Computed values

CaAg<sub>2</sub>GeSe<sub>4</sub> in I222, No. 23 by r2SCAN+rVV10 => bulk/shear modulus ratio 3.75, v<sub>l</sub> 3.19 km s⁻¹, shear sound velocity 1.42 km s⁻¹, average sound velocity 1.60 km s⁻¹, Debye temperature θ<sub>D</sub> 164 K, minimum lattice thermal conductivity 0.40 W/mK
IrPdSi in Pnma by r²SCAN (remark: metallic, and in good metals electrons carry most of the heat) => bulk/shear modulus ratio 3.83, v<sub>l</sub> 4.79 km s⁻¹, shear sound velocity 2.11 km s⁻¹, average sound velocity 2.38 km s⁻¹, Debye temperature θ<sub>D</sub> 293 K, minimum lattice thermal conductivity 0.86 W/mK
palmierite-type Ba<sub>3</sub>Nb<sub>2</sub>O<sub>8</sub> in R-3m, No. 166 by r²SCAN => bulk/shear modulus ratio 2.69, v<sub>l</sub> 4.56 km s⁻¹, shear sound velocity 2.27 km s⁻¹, average sound velocity 2.55 km s⁻¹, Debye temperature θ<sub>D</sub> 293 K, minimum lattice thermal conductivity 0.75 W/mK
Ti<sub>2</sub>CoSi<sub>2</sub> in P4/mbm, No. 127 by r²SCAN (remark: metallic, and in good metals electrons carry most of the heat) => bulk/shear modulus ratio 1.44, v<sub>l</sub> 8.13 km s⁻¹, shear sound velocity 4.88 km s⁻¹, average sound velocity 5.40 km s⁻¹, Debye temperature θ<sub>D</sub> 674 K, minimum lattice thermal conductivity 1.7 W/mK
CaCuTi(PO<sub>4</sub>)<sub>3</sub> in R3c, No. 161 by r²SCAN => bulk/shear modulus ratio 2.19, v<sub>l</sub> 8.14 km s⁻¹, shear sound velocity 4.34 km s⁻¹, average sound velocity 4.85 km s⁻¹, Debye temperature θ<sub>D</sub> 621 K, minimum lattice thermal conductivity 1.7 W/mK
In<sub>2</sub>CrSbO<sub>8</sub> in Cmmm, No. 65 by r2SCAN+U => bulk/shear modulus ratio 2.31, v<sub>l</sub> 7.01 km s⁻¹, shear sound velocity 3.67 km s⁻¹, average sound velocity 4.11 km s⁻¹, Debye temperature θ<sub>D</sub> 540 K, minimum lattice thermal conductivity 1.6 W/mK
C12H12Cl2CoN2 in P-1 by r2SCAN+rVV10 => bulk/shear modulus ratio 3.36, v<sub>l</sub> 3.64 km s⁻¹, shear sound velocity 1.68 km s⁻¹, average sound velocity 1.89 km s⁻¹, Debye temperature θ<sub>D</sub> 256 K, minimum lattice thermal conductivity 0.80 W/mK
Sr<sub>2</sub>ScInS<sub>5</sub> in Cmc2<sub>1</sub>, No. 36 by r²SCAN => bulk/shear modulus ratio 1.68, v<sub>l</sub> 4.62 km s⁻¹, shear sound velocity 2.66 km s⁻¹, average sound velocity 2.96 km s⁻¹, Debye temperature θ<sub>D</sub> 306 K, minimum lattice thermal conductivity 0.67 W/mK
CaAg4Sb2 in R-3m by r²SCAN (remark: metallic, and in good metals electrons carry most of the heat) => bulk/shear modulus ratio 4.04, v<sub>l</sub> 3.23 km s⁻¹, shear sound velocity 1.39 km s⁻¹, average sound velocity 1.57 km s⁻¹, Debye temperature θ<sub>D</sub> 166 K, minimum lattice thermal conductivity 0.42 W/mK
C<sub>3</sub>H<sub>5</sub>N<sub>4</sub>NaO<sub>6</sub> in P2<sub>1</sub>/c, No. 14 by r2SCAN+rVV10 => bulk/shear modulus ratio 2.32, v<sub>l</sub> 4.11 km s⁻¹, shear sound velocity 2.15 km s⁻¹, average sound velocity 2.40 km s⁻¹, Debye temperature θ<sub>D</sub> 336 K, minimum lattice thermal conductivity 1.0 W/mK
Lu11Y5O24 in C2 by r²SCAN => bulk/shear modulus ratio 2.22, v<sub>l</sub> 5.63 km s⁻¹, shear sound velocity 2.99 km s⁻¹, average sound velocity 3.34 km s⁻¹, Debye temperature θ<sub>D</sub> 411 K, minimum lattice thermal conductivity 1.1 W/mK
Ca3(AsO4)2 in R-3m by r²SCAN => bulk/shear modulus ratio 5.41, v<sub>l</sub> 5.74 km s⁻¹, shear sound velocity 2.21 km s⁻¹, average sound velocity 2.51 km s⁻¹, Debye temperature θ<sub>D</sub> 321 K, minimum lattice thermal conductivity 1.0 W/mK